Simulation summary

1. Al₀.₅₃Y₀.₄₇Ox glass: r2SCAN+rVV10 (remark: a learned potential made the glass) minimum thermal conductivity κ_min at 300 K from the Cahill model 1.1 W m-1 K-1, high-temperature limit of the Cahill-Pohl minimum thermal conductivity 1.3 W m-1 K-1, speed of sound (longitudinal) 6.21 km/s, transverse sound velocity 3.42 km/s